DFT results

Hf$_3$PdN (hafnium palladium nitride) (space group Cmcm) by r²SCAN+rVV10 => net magnetic moment 0.00 μB/atom
Ti$_2$O$_3$F (space group C2/m) by r²SCAN+rVV10 => density 4.03 g/cm³, energy above competing phases 100 meV/atom, cohesive energy 6.54 eV/atom, states at Fermi level 0.33 per eV per atom; vs expt.: Ti2O3F (rutile, P42/mnm): density 4.26 g/cm³ (X-ray density, X-ray cell)
SrSmCoO4 (space group I4mm) by derived from VASP (r²SCAN) and from harmonic phonons (PBEsol) => harmonic heat capacity per volume at 298 K by PBEsol 2.77 MJ/(m³·K)
antiperovskite Ca3SnO (space group Pm-3m) by DFT-r2SCAN => shear modulus 52 GPa, Young's modulus 121 GPa
Sc3PtBe3Si2 (space group P-62m) by phonons alone in r²SCAN, at 300 K => mean free path of electrons at 300 K in r2SCAN 7.4 nm
SrB$_2$ (strontium boride) (space group P6/mmm) by DFT-r2SCAN => formation energy 0.11 eV/atom
K$_3$VSe$_4$ (potassium vanadium selenide) (space group I$\bar{4}$3m) by DFT-r2SCAN => formation energy -1.22 eV/atom
C40 Al$_2$W by DFT-r2SCAN => spin polarisation of the current, negative for the minority spin 0.0 %, lowest plasma frequency of any direction 2.61 eV, highest plasma frequency of any direction 2.73 eV, resistivity times mean free path 18.5 10⁻¹⁶ Ω m², resistivity times mean free path, along the best axis 16.8 10⁻¹⁶ Ω m², resistivity times mean free path, along the worst axis 23.0 10⁻¹⁶ Ω m²
LiSbTe$_2$ (space group R$\bar{3}$m), gap: HSE06, wavelength: 589, thickness: 500 by an independent-particle absorption spectrum (r²SCAN+rVV10, shifted to HSE06's gap) => calculated height of the onset of absorption above the band gap 0.27 eV, spread of the onset of absorption between polarisations 0.15 eV, absorption coefficient at 589 nm 29.62 per μm, limiting solar efficiency of a film 500 nm thick 26.6 %, refractive index at 589 nm 5.71, birefringence at 589 nm 0.426
VO$_2$F (space group Cc) by DFT-HSE06 => calculated band gap 3.31 eV
Na$_2$CaZrO$_4$ (sodium calcium zirconium oxide) (space group P1) by an optimally tuned hybrid (PBE-based) => tuned share of exact exchange at short range 27.4 %, spread of the Wannier function that it's tuned on 1.10 Å²
Nb$_4$TaSb$_2$Te$_2$ (space group Cm) by PBEsol, at 300 K with vibrations => volume at 300 K with vibrations by PBEsol 21.14 Å³ per atom